DFT-r2SCAN predicts that Zr3Rh4 (R-3) has an average net Bader charge per Zr atom of 1.66 e and an average net Bader charge per Rh atom of -1.24 e.
r²SCAN+rVV10 gives GaSb4Te7 (P-3m1) an average net Bader charge per Ga atom of 0.53 e, an average net Bader charge per Sb atom of 0.58 e and an average net Bader charge per Te atom of -0.41 e.